First-principles data

We ran rev-vdW-DF2 on MoReS4 (molybdenum rhenium sulfide) [No. 187] (1 GPa) and found that its density of states within about 0.2 eV of the Fermi level is 0.588 states/eV per atom and its largest spin moment on one atom is 0.000 μB.
We ran PBEsol on RuCd2Al [Pm] and found that its density of states within about 0.2 eV of the Fermi level is 0.698 states/eV per atom.
We ran PBEsol on BaPO3 [No. 14] and found that its volume is 17.5 Å³ per atom.
When TiWAs2 (titanium tungsten arsenide) [No. 44] ((010) plane strained biaxially by +0.5%) is calculated with optB88-vdW, the lowest optical phonon at the zone centre (negative if imaginary) is 130.9 cm⁻¹.